| crystal | symmetry | functional | mean plasma frequency [eV] |
|---|---|---|---|
| orthorhombic IrZn2 | Cmcm, orthorhombic | r2SCAN+rVV10, from the Fermi surface | 5.25 |
| TiWO4 | Cmcm | r2SCAN+rVV10, from the Fermi surface | 2.11 |
| Dy10Se11S3 | P2/m | r2SCAN+rVV10, from the Fermi surface | 2.06 |
| cubic ordered Hf0.25Ti0.75N | Pm-3m, cubic | r2SCAN, from the Fermi surface | 7.35 |
| tetragonal Ta3Ge2 | P4/mbm, tetragonal | r2SCAN, from the Fermi surface | 3.90 |
| NbS2 | P63mc | r2SCAN, from the Fermi surface | 4.31 |
| monoclinic Bi4InS7 | Cm, monoclinic | r2SCAN+rVV10, from the Fermi surface | 2.12 |
| Cu5Si3 | P63/mcm | r2SCAN, from the Fermi surface | 4.53 |
| cubic KBaBiCdO6 | F-43m, cubic | r2SCAN+rVV10, from the Fermi surface | 2.16 |
| trigonal BaCa2 | P-3m1, trigonal | r2SCAN, from the Fermi surface | 2.38 |
| tetragonal Y2MgAu6 | I4/mmm, tetragonal | r2SCAN, from the Fermi surface | 5.09 |
| RbHgZnF6 | F-43m | r2SCAN, from the Fermi surface | 2.76 |